Calculated properties

Calculations on the (110) surface of HfNF (F-43m) (16.3 Å film) with AM05 yield an electron affinity χ of 1.45 eV.

Calculations on the (100) surface of B2Te5 (I4/m) (12.0 Å film) with PBE+D3(BJ) yield an electron affinity χ of 4.42 eV.

Calculations on the (0001) facet of alpha-quartz germanium dioxide (No. 152) (7.7 Å slab) with DFT (LDA) yield an electron affinity χ of 5.91 eV.

Calculations on a sheet of SnGeSe3S with PBE+D3(BJ) yield an electron affinity χ of 5.71 eV.